Simulation summary

La3Ni2Si2N3 (space group I4/mmm, #139) was studied in DFT (r2SCAN), where its wavelength of the reflectance dip equals 620 nm and its dip reflectivity R_dip equals 24 %. PdPtAu14 (space group Amm2, #38) was studied in DFT (r2SCAN), where its worst-axis ρ0λ equals 13.2 ×10⁻¹⁶ Ω m².